Calculated properties

Task: estimate the GGA-PBEsol result for the Zr₃Zn₄In₂ (010) surface (C2/m, #12) (6.6 Å thin film).
Answer: γ_surf 1.6 J/m²